At the PBEsol level, Bi2FeAlO6 [R3, rhombohedral] (+2.25% shear strain between [1-100] and [0001]) shows a largest on-site spin moment of 3.949 Bohr magnetons, an energy relative to the unstrained structure of 0.869 meV per atom and a shear component of the stress tensor of 1.069 GPa.